- the gas-phase reaction Se(OiPr)2 → Se(OH)(OiPr) + propene: ωB97M-V//PBE0-D3(BJ) (remark: not checked against measurements) ΔrH(298 K) 73.1 kJ/mol, Gibbs free energy of reaction at 298 K and 1 bar 16 kJ/mol, Gibbs free energy of reaction at 500 K and 1 bar -24 kJ/mol, Gibbs free energy of reaction at 700 K and 1 bar -64 kJ/mol